Simulation summary

According to r2SCAN, InGaZnO4 (R3m) doped with niobium to 4.9×10²⁰ atoms/cm³ (4% of the gallium sites) (layered Ga/Zn ordering, periodically repeated neutral impurities of Cs symmetry, r2SCAN lattice of the pure host crystal, spin-orbit coupling not included) (remark: not checked against measurements) has a centroid of the second-lowest Nb d resonance in the conduction band, measured from the valence band maximum of 3.91 eV, a minimum energy of the second-lowest Nb d band within the conduction band, measured from the valence-band edge of 3.78 eV, a top of the second-lowest Nb d level in the conduction band above the valence band edge of 4.08 eV, a second-lowest CB Nb d level occupation of 0.0 % and a Nb character of the second-lowest Nb d resonance in the conduction band of 51 %.